crystal  space group  functional  remark  energy of mixing from Ca3InO and Mg3InO in the Pm-3m structure [meV/atom]
Ca2MgInO  P4/mmm  PBEsol  doubtful: the cell and its end members may not have kept one structure  -23.55